Calculated properties

crystal, space group, case, theory, remark, result
TaS2, -, sheet, LDA, -, density of states within about 0.2 eV of the Fermi energy 0.754 states/eV per atom
CrMoNi6, P21/m, periodic 2/2 multilayer, MACE-MPA-0 (machine-learned potential), not the ground state, volume 11.6 Å³/atom
CaCl2, -, 2D form, PBEsol+D3(BJ), -, electron affinity (EA) 2.50 eV
ordered Si0.5Ge0.5, Pmma, periodic 4/4 multilayer, SevenNet-0 (machine-learned potential), -, bulk elastic modulus 68 GPa
SnSSe, -, "2D form, bilayer, parallel stacking, Se over Sn", PBEsol+D3, -, bilayer binding energy 0.303 J/m2
NiVPt, P4/nmm, periodic 1/1 multilayer, MACE-MPA-0 (machine-learned potential), -, volume 15.1 Å³/atom
GaTe, -, "2D form, bilayer, 180° twist, Te on top of Ga", GLLB-SC, -, theoretical E_gap 1.37 eV
PtSSe, -, sheet, HSE, doubtful, electron affinity (EA) 4.65 eV